Calculated properties

Within GGA-PBEsol, Fr2WBr6 (Fm-3m) is found to have an enthalpy of formation of -1.18 eV atom⁻¹.